Simulation summary

DD-PBE0 on HSE06 geometries run on monoclinic gallia, vacancy–fluorine defect pair (V_{Ga}–F_{O}), charge 0, spin 1, on the Ga site with 4 O at a mean 1.84 Å and the O site with 3 Ga at a mean 1.91 Å, about C1 symmetry, nucleus: Ga with 4 O at 1.83 to 1.87 Å, 3.53 Å from the atom with the most spin finished: nuclear quadrupole coupling constant (NQCC) of gallium-69 = -22.1 MHz, N↑ − N↓ in the atom's Voronoi cell = -0.005 electrons
HSE run on gallium mononitride (GaN), sodium at the gallium position, charge -1, spin 1/2, about Cs symmetry, nucleus: Ga with 4 N at 1.87 to 1.98 Å, 3.96 Å from the atom with the most spin, mean of 2 alike finished: nuclear quadrupole coupling constant (NQCC) of gallium-69 = -20.6 MHz, asymmetry parameter η = 0.17, N↑ − N↓ in the atom's Voronoi cell = -0.001 electrons, PAW-sphere p spin population of the atom = -0.001 electrons
HSE run on indium gallium zinc oxide (InGaZnO₄) in P2/m, monoclinic, hydrogen–vacancy defect pair (Hᵢ–V_{Zn}), Ga and Zn ordered in rows, charge 0, spin 1/2, about C1 symmetry, nucleus: Ga with 5 O at 1.87 to 2.11 Å, 1.89 Å from the atom with the most spin (remark: this charge is never the stable one) finished: nuclear quadrupole coupling constant (NQCC) of gallium-69 = -12.9 MHz, asymmetry parameter η = 0.49, N↑ − N↓ in the atom's Voronoi cell = -0.011 electrons, l = 0 projected spin population in the atom's PAW sphere = -0.006 electrons, PAW-sphere p spin population of the atom = -0.011 electrons, d-projected spin magnetization within the atom's PAW sphere = 0.001 electrons